Simulation summary

formula & symmetry & system & theory & remark & result \\
\hline
monoclinic gallium oxide & - & As interstitial, charge +5, no free-carrier scattering, 1e20 defects/cm³ & r2SCAN + T-matrix and Boltzmann transport & this method missed its lab check on dopants that give free carriers; the defect's scattering is probably a little low & average phonon-defect scattering rate at 1.5 THz due to force-constant changes only 19 ns⁻¹; average phonon-defect scattering rate at 2 THz due to force-constant changes only 120 ns⁻¹; average phonon-defect scattering rate at 3 THz due to force-constant changes only 250 ns⁻¹; average phonon-defect scattering rate at 4 THz due to force-constant changes only 250 ns⁻¹; average phonon-defect scattering rate at 6 THz due to force-constant changes only 300 ns⁻¹ \\
amorphous In-Ga-Zn oxide (In:Ga:Zn = 3:1:1) & - & Zn atom (bonded to 4 O at 1.93 to 2.07 Å), defect-free, quenched sample 5 & DFT (r2SCAN) & such values missed their lab check; a learned potential made the glass & C_Q(⁶⁷Zn) -18.5 MHz; asymmetry parameter η of the electric field gradient tensor 0.65 \\
α-cristobalite SiO₂(101) surface with 4.9 single silanol groups per nm² & - & band of the Mo-H stretch of MoH bonded to two N and O (one mode per cell) at the reacting site after the step O-Mo(NMe2)3* → O-MoH(NMe2)2* + MeN=CH2 (earlier: Mo(NMe2)4 binds at O-H and loses NMe2 as HNMe2), 1.6 nm² cell & rev-vdW-DF2 & not checked against measurements; the product may have lower forms & IR intensity per cell from the dynamic dipole normal to the surface 27 km/mol \\
zinc-blende ZnS & - & Ag interstitial & G0W0 from r2SCAN + r2SCAN relaxation energies & a lower state may be missing; less sure for a partly filled d or f shell; the host's gap may be too narrow; not converged with the cell's size; not checked against measurements & ε(1+/1-) − Ev 3.46 eV \\
the reaction CH3CH(CH2)CH3* → CH3C(CH2)CH3* + H* on Al-terminated θ-CuAl2(001) precovered with 2.7 (Cp) per nm² & - & 1.83 nm² cell & harmonic transition-state theory on rev-vdW-DF2 & this method missed its lab check on clean surfaces' barriers; the layer rearranges into a higher form than its reference, and a lower one may exist & 200 °C forward rate constant, log10(k/s⁻¹) 1.4; 300 °C forward rate constant, log10(k/s⁻¹) 3.5; 400 °C forward rate constant, log10(k/s⁻¹) 4.9; log10 kb (s⁻¹ per site, unit coverages) at 300 °C -0.1 \\
aluminum nitride (AlN) & - & defect pair of an Y-for-Al substitution and a N vacancy defect, in its lowest form at each charge & hybrid DFT (HSE06) & not checked against measurements & relaxation volume in charge state 0 9.6 Å³; slope of the defect formation energy versus biaxial strain in the (001) plane (tensile positive) for charge state 0 -181 meV/%; dE_f/dε for uniaxial stress ∥ [100] (ε > 0 in tension, q = 0, min. over orientations) -87 meV/%; maximum ∂E_form/∂ε over orientations, uniaxial tension along [100] with lateral relaxation, charge state 0 -18 meV/% \\
surface reaction Rh(CH₂CHCH₂)(CO)₂_ads → Rh(CH₂CHCH)(CO)₂_ads + H_ads on Rh(111) with 7.9 × 10¹⁴ cm⁻² of preadsorbed CO & - & 1.01 nm² cell & harmonic transition-state theory on RPBE//rev-vdW-DF2 & the barrier may be too high, as the path starts above the reactants' lowest state; the layer rearranges into a higher form than its reference, and a lower one may exist; may be too fast, as any rise to the separated fragments isn't counted & log10(sr) at 300 °C, with sr the reactive sticking coefficient without blocking by the layer -23.3 \\
otherwise clean, 2×1-reconstructed silicon(001) & - & reaction F* + H* → HF(g) (recombinative desorption) at neighbouring atoms of two dimers in one row (Si-F and Ge-H), 2.36 nm² cell & RPBE//r2SCAN+rVV10 & r2SCAN+rVV10 missed its lab check on barriers; the reference surface relaxed to a lower form & Ea 2.20 eV; back-reaction barrier from the surface-bound products 0.27 eV; overall activation energy (maximum energy increase from any state to any later state, including desorption) 2.20 eV \\
gaseous GeMe3(SMe) & - & name: (methanethiolato)trimethylgermane & G0W0@ωB97X-D3(BJ)//ωB97X-D3(BJ) & not checked against measurements & vertical ionization energy from occupied level 10 (counted from the HOMO, degenerate levels as one) 22.1 eV; vertical ionization energy from occupied level 11 (counted from the HOMO, degenerate levels as one) 23.0 eV; vertical ionization energy from occupied level 12 (counted from the HOMO, degenerate levels as one) 24.0 eV \\
Ge(100) 2×1 with both atoms of every dimer bearing one H, and Cl in place of 3.1 H per nm² & - & 1.28 nm² cell & r2SCAN+rVV10 & from a provisional projection & initial-state average ICOHP of the back bonds to Ge left unbroken, for surface Ge that gains 1 added Cl neighbors -5.08 eV; post-modification mean ICOHP of surviving Ge-Ge back bonds at surface Ge bonded to 1 added Cl -5.04 eV \\
clean Ir(111) & - & ordered monolayer of the amine C6H7N (R-NH2 → RNH2*, R = phenyl), 4.49 molecules per nm², 2 per cell & BEEF-vdW on rev-vdW-DF2 geometries & not checked against measurements; a thicker slab probably binds a little more strongly; not every molecule is bonded to the surface & energy of reaction per attached molecule starting from the unfunctionalised substrate and the gas (negative if downhill) -0.72 eV \\
pristine (100) facet of TiN & - & one impact of a neutral 25 eV Ar atom, incident along the normal, on a line that passes 1.08 Å from N at the top and 1.12 Å from Ti 0.2 Å below the top, slab at 0 K & r2SCAN molecular dynamics & not checked against measurements; one trajectory, not a mean & kinetic energy of the scattered Ar 3.09 eV; fraction of incident energy retained by the reflected Ar 12.3 %; angle of reflection θr of Ar relative to the normal 17 degrees; angular deflection of the scattered argon from its initial direction 163 degrees \\
cubic diamond (carbon) & - & defect pair of Al on a lattice site and N on a lattice site, charge +1, spin 1/2, about Cs symmetry, nucleus: C with 4 C at 1.52 to 1.55 Å, 2.36 Å from the atom with the most spin, mean of 2 alike, the higher in isotropic coupling's size of 2 such & hybrid DFT (HSE06) & probably depends on the cell's size & ¹³C isotropic hyperfine parameter a_iso 7.86 MHz; dipolar ¹³C hyperfine coupling constant T (A∥ = a_iso + 2T) 3.49 MHz; ∫(ρ↑ − ρ↓) dV over the atom's Voronoi cell 0.023 electrons; integrated s spin density inside the atomic PAW sphere 0.002 electrons; p-projected spin magnetization within the atom's PAW sphere 0.018 electrons \\
SiCl₄ on the Si-terminated (101̄2) surface of TaSi₂ precovered with 6.5 I/nm² & - & 1.53 nm² cell & r2SCAN+rVV10//rev-vdW-DF2 & the same calculation in rev-vdW-DF2 missed its lab check on clean surfaces; the surface itself rearranges; an adsorbed state may be short-lived; the search may have missed a lower arrangement of the layer & ΔE_ads (negative for stable adsorption) -0.49 eV; E_ads − E_ads(clean surface), positive if weaker -0.06 eV \\
β-Si₃N₄(0001) with NH₂ at 6.0 × 10¹⁴ cm⁻² and NH at 6.0 × 10¹⁴ cm⁻² & - & reaction N-Ta(NMe2)4* + N2H4 → N-Ta(NMe2)3(NHNH2)* + HNMe2 (co-reactant's ligand exchange; following N-H* + Ta(NMe2)5 → N-Ta(NMe2)4* + HNMe2; the grafted Ta is bonded to one NH of the surface), 1.50 nm² cell & r2SCAN+rVV10 & charges from the smooth valence density & net charge on the reacting Ta atom from Bader analysis of the transition state 2.63 e; net charge on the reacting H atom from Bader analysis of the transition state 0.48 e \\
monoclinic zirconia & - & defect pair of a C-for-O substitution and a Ta-for-Zr substitution, charge 0, spin 1/2, on the O site with 4 Zr at a mean 2.21 Å, about C1 symmetry, nucleus: O with 4 Zr at 2.15 to 2.27 Å, 2.76 Å from the atom with the most spin & r2SCAN on HSE06 geometries & this charge is never the stable one & quadrupolar coupling constant χ of oxygen-17 -0.71 MHz; ∫(ρ↑ − ρ↓) dV over the atom's Voronoi cell 0.021 electrons \\
interstitial O in amorphous In-Ga oxide (In:Ga = 1:2) & - & at a site where it rests at charge 0 as a peroxide ion, with O bonded to Ga at 1.91 Å, Ga at 1.94 Å, and O bonded to Ga at 1.99 Å, Ga at 2.03 Å, Fermi level at the conduction band minimum, against ½O2 & HSE06 (relaxed in HSE06) & a learned potential made the glass; not checked against measurements, and a related check on crystals missed; one site in one model; includes a lasting rearrangement of the glass & energy required to form the defect in charge state -1 0.31 eV; energy required to form the defect in charge state -2 -1.24 eV \\
N-on-O substitutional defect near the amorphous HfO₂/amorphous In₂O₃ heterointerface & - & 5.5 Å into the amorphous In2O3 from interface 1 & DFT (r2SCAN) & one site in one model; one charge is only metastable; the glass itself may hold the carrier; includes a wider rearrangement of the stack; a lower state of another sort isn't counted; an unsure charge correction; the same calculation in HSE06 missed its lab check & (+5/+4) charge transition level above the VBM of amorphous In₂O₃ 1.73 eV \\
bixbyite indium oxide & No. 206 & Co-for-In substitution, charge -1, spin 3/2, on the In site with 6 O at a mean 2.19 Å, about C2 symmetry, nucleus: In with 6 O at 2.16 to 2.21 Å, 3.78 Å from the atom with the most spin, mean of 2 alike & hybrid DFT (HSE06) & rough, as it's sensitive to the k-mesh; the isotropic part lacks core polarization & smallest-magnitude principal component of the indium-115 hyperfine interaction 7.42 MHz; intermediate-magnitude principal value of the ¹¹⁵In hyperfine tensor 7.71 MHz; principal ¹¹⁵In hyperfine coupling constant of largest magnitude 9.22 MHz \\
atomic I adsorbed on Ru(0001) precovered with 9.8 CO per nm² & - & 1.02 nm² cell & rev-vdW-DF2 & this method missed its lab check on clean surfaces & ΔE_ads (negative for stable adsorption) -2.94 eV; E_ads − E_ads(clean surface), positive if weaker 0.76 eV \\
alpha-alumina & - & defect pair of a Mg-for-Al substitution and an Y-for-Al substitution, charge +1, spin 1, about C1 symmetry, nucleus: O with 2 Al at 1.91 to 1.93 Å, 1 Mg at 2.00 Å, 1 Y at 2.12 Å and 1 O at 2.16 Å, 2.62 Å from the atom with the most spin & hybrid DFT (HSE06) & - & p-projected spin magnetization within the atom's PAW sphere 0.274 electrons \\
clean Pd(111) & - & surface Pd atom (bonded to H and 9 Pd; level with the adsorbate-free surface's top heavy atom; one of 6 alike) beside reacted AsH3 (split into As (on Pd) and 3 × H (on Pd)), coverage 0.95 per nm² & RPBE ΔSCF on r2SCAN+rVV10 geometries & its lab check passed, but had no case like this; other products may be lower & EB(Pd 3d5/2) (EF = 0, calibrated to one experimental line) 335.07 eV; Pd 3d5/2 BE shift from the substrate signal -0.01 eV \\
monoclinic hafnium oxide & - & defect pair of a Si-for-Hf substitution and a Si-for-Hf substitution, charge +1, spin 1/2, about C1 symmetry, nucleus: Si with 5 O at 1.70 to 1.89 Å, part of the defect, 1.75 Å from the atom with the most spin & r2SCAN on HSE06 geometries & the isotropic part lacks core polarization & ²⁹Si isotropic hyperfine coupling constant 18.8 MHz; axial spin-dipolar term b of the ²⁹Si A-tensor (A∥ = a_iso + 2b) -0.59 MHz \\
the gas-phase oxidative addition Ir(hfac)(CO) + SiH2Cl2 → IrH(SiHCl2)(hfac)(CO) & - & hfac: hexafluoroacetylacetonate & ωB97X-D3(BJ) & - & reaction entropy ΔSr (298 K, 1 bar) -172.5 J/(mol K); ΣZPE(products) − ΣZPE(reactants) 5.4 kJ mol⁻¹ \\
protonolysis reaction SiH₂ClOCH₃(g) + CH₃OH(g) → SiH₂(OCH₃)₂(g) + HCl(g) & - & - & r2SCAN-D4//ωB97X-D3(BJ) & - & enthalpy of reaction at 298 K -7.0 kJ mol⁻¹ \\
wet-etch step in which HF and H₃O⁺ in water jointly break the Si-Ge bond of the SiGe cluster model SiH(OH)₂-GeH₃ & - & 3 further explicit waters, etchant at 1 mol/L, its parts already together, associative path & LC-ωPBE-D3(BJ)/SMD//B3LYP-D4 & this method missed its lab check; the change with temperature is unreliable; ωB97M-V's barriers for Ge and SiGe are far above those from measured etch rates & log10 of the pseudo-first-order Eyring rate constant per bond in s⁻¹ at 80 °C and 1 mol/L preassociated etchant -3.0 \\
AlH₂(N(CH₃)₂) adsorption on Al-terminated NiAl(100) & - & - & detailed balance with unit sticking on RPBE//rev-vdW-DF2 & the same calculation in rev-vdW-DF2 missed its lab check on binding energies & desorption rate constant at 200 °C, log10(k/s⁻¹) -2.1; desorption rate constant at 300 °C, log10(k/s⁻¹) 1.5; desorption rate constant at 400 °C, log10(k/s⁻¹) 4.0 \\
polar Pca2_1 Hf₀.₅Zr₀.₅O₂(001) slab between the Ta faces of two TaN(111) electrodes shorted together & - & 8 cation planes thick, ordered alloy, rock-salt TaN strained to fit the film, abrupt single-domain model, polarization counted from cubic fluorite, with 1/2 O added and 1/2 H added for each outermost cation at its top interface, at the bottom electrode & PBEsol on r2SCAN+rVV10 geometries & the same calculation in r2SCAN+rVV10 missed its lab check; an electrode reconstructed; a band edge may be pinned at the Fermi level; includes any change in the interface's bonding & electron barrier change ΔΦn upon polarization switching (away from the electrode minus toward it) -0.72 eV \\
Si₂Cl₆–ScSi(010) adsorption system (scandium/silicon surface termination, Miller indices in the c < a < b setting) & - & - & RPBE//rev-vdW-DF2 & the same calculation in rev-vdW-DF2 missed its lab check on binding energies; some starts fell apart, so it may be short-lived & harmonic free energy of adsorption at 10 Pa and 200 °C -0.88 eV; harmonic free energy of adsorption at 10 Pa and 300 °C -0.62 eV; harmonic free energy of adsorption at 10 Pa and 400 °C -0.36 eV \\
surface step SiH₃N(CH₃)₂* → N(CH₃)₂* + SiH₃* on Si-terminated C54-TiSi₂(111) with a preadsorbed CH₃CH(CH₃)O coverage of 4.4 nm⁻² & - & 1.36 nm² cell & RPBE//rev-vdW-DF2 & the layer has a lower arrangement that the search missed; the surface itself rearranges; counts from the reactant's rearranged layer; the top may be too high, as its layer is in a higher form than the reactant's; the search may have missed a lower arrangement of the layer; it binds differently on the clean surface; the clean surface's value is doubtful & transition-state energy relative to that on the clean surface, both referenced to the gas phase 3.96 eV \\
amorphous In-Ga-Zn-O (In:Ga:Zn = 2:1:3) & - & Zn atom (neighbours O at 1.96, 1.99 and 1.99 Å; H at 1.65 Å; nearest metal Zn at 2.81 Å; 1.65 Å from the defect) at an O vacancy holding two H (charge +2; as one H on metal and a hydroxyl; the missing O was bonded to 1 Ga and 3 Zn; nearest metals Zn at 1.9 Å, Zn at 2.0 Å, Zn at 2.3 Å, Ga at 3.1 Å and Zn at 3.4 Å) & LAK ΔSCF on r2SCAN geometries & not checked against measurements; a learned potential made the glass; without the cell's charged background, about 0.2 eV higher per unit of positive charge & Zn 2p binding energy relative to the average for zinc in the defect-free film -0.17 eV \\
the gas-phase ligand exchange Cu(P(CH3)3)(acac) + SiH2Cl2 → Cu(P(CH3)3)Cl + SiH2ClOC(CH3)(CHC(CH3)(O)) & - & acac: acetylacetonate & transition-state theory with Eckart tunneling on r2SCAN-D4//ωB97X-D3(BJ) & not checked against measurements; overstated, as the saddle lies below the reactants & log₁₀[k∞(100 °C)/(cm³ molec⁻¹ s⁻¹)] -19.0; log₁₀[k∞(200 °C)/(cm³ molec⁻¹ s⁻¹)] -18.5; log₁₀[k∞(300 °C)/(cm³ molec⁻¹ s⁻¹)] -18.1; log₁₀[k∞(400 °C)/(cm³ molec⁻¹ s⁻¹)] -17.9 \\